DFT results

According to the study of a defect (r2SCAN, against HSE06's band edges, with one trapped carrier's self-interaction removed), interstitial Ag in Mg4Nb2O9 (P-3c1) has an E<sub>f</sub>(defect) at E<sub>F</sub> = (E<sub>V</sub> + E<sub>C</sub>)/2 for the most favorable chemical potentials of 3.67 eV and a ΔE<sub>f</sub> of the interstitial (E<sub>F</sub> at mid-gap, μ of the pure element) of 3.67 eV.
According to r²SCAN, a (100)-oriented surface of rock-salt NV has a surface formation energy of 1.19 J/m^2.
At the r²SCAN level, epsilon-Ag2V4O11 (C2/m) shows a volumetric mass density of 4.86 g/cm3, a ΔE vs. competing phases of 4 meV per atom and an E<sub>coh</sub> of 5.39 eV/atom.
According to r²SCAN, GaMgZn (#12) has a volume of 17.5 Å^3/atom.
According to r²SCAN, Be<sub>3</sub>Te<sub>4</sub>Zn (#121) has a volumetric mass density of 5.21 g/cm3, a ΔE vs. competing phases of 10 meV per atom and an E<sub>coh</sub> of 3.22 eV/atom.
According to r²SCAN, Cs<sub>2</sub>K<sub>4</sub>O<sub>5</sub>Zn<sub>2</sub> (#12) has a volume of 21.0 Å^3/atom.
According to r2SCAN+U, Nb<sub>3</sub>O<sub>8</sub>V (#65) has a maximum on-site magnetic moment of 1.94 Bohr magnetons, a magnetisation μ<sub>0M</sub> of 0.00 T and an energy gain of the FM state over the most stable alternative spin configuration of -32 meV per magnetic atom.
According to r²SCAN, ErFeRu (#74) has a K<sub>0</sub> of 137 GPa.
According to r2SCAN+rVV10, Cu2ZnSnTe2Se2 (P1) has a heat of formation of -0.35 eV/atom.
At the r2SCAN+rVV10 level, BiCTi<sub>3</sub> (#63) shows a heat of formation of -0.61 eV/atom.
At the r²SCAN level, Cu<sub>6</sub>Si<sub>2</sub>Zr (#123) shows a volumetric mass density of 7.48 g/cm3, a ΔE vs. competing phases of 44 meV per atom, an E<sub>coh</sub> of 4.52 eV/atom and a DOS(E<sub>F</sub>) of 0.35 per eV per atom.
According to r2SCAN+rVV10, Cu4GeP8 (I41/a) has a heat of formation of -0.15 eV/atom.
At the band alignment in G0W0 (on r2SCAN's bands) level, a (11-20)-oriented surface of AlCdSSb (#160) shows an IP (G0W0) of 5.84 eV and an EA (G0W0, most stable surface) of 4.54 eV.
In the lab, BaTa2O6 (hexagonal, P6/mmm) shows a density of 7.65 g/cm³ (experimental density). In the lab, BaTa2O6 (tetragonal, P4/mbm) shows a band gap of 3.8 eV. According to B3LYP, BaTa2O6 (P-31m) has a calculated minimum direct energy gap of 6.25 eV, a volumetric mass density of 6.82 g/cm3 and a ΔE vs. competing phases of -65 meV per atom.
At the HSE06 level, PbMgO3 (R-3) shows a heat of formation of -1.56 eV/atom.
At the PET-MAD corrected by r2SCAN, by classical dynamics level, TaSi (Immm) (temperature: 1600) shows an average coefficient of linear thermal expansion between 300 K and 1600 K from MD simulations using a DFT-corrected machine-learning potential of 6.4 ppm/K.